Calculated properties

Compound	Case	Theory	Remark	Result
a-SiO2 with a surface OH coverage of 4.1 per nm²	reaction O-H* + MoO2Cl2 → O-MoO2Cl* + HCl at a full inhibitor layer of butanoic acid (bound by nPrCOOH + OH* → C4H7O2* + H2O; 3.4 per nm²), less one molecule per cell,, 10 Pa gas pressure, 1.45 nm² cell	transition-state theory on rev-vdW-DF2//r2SCAN+rVV10	not checked against measurements; one patch of a glass that a learned potential made; the slab has a lower form; with estimated vibrations	log10 of the site-normalized net reaction rate in s⁻¹ at 250 °C, with competing channels neglected 0.6; log10 of the site-normalized net reaction rate in s⁻¹ at 400 °C, with competing channels neglected 0.3; log10 of the site-normalized net reaction rate in s⁻¹ at 550 °C, with competing channels neglected 0.1
CH3OH* → CH3O* + H* on Ru(0001)	-	rev-vdW-DF2	this method missed its lab check	intrinsic activation energy of the surface step, from the adsorbed reactant 0.74 eV; ETS relative to the gas-phase reactant -0.02 eV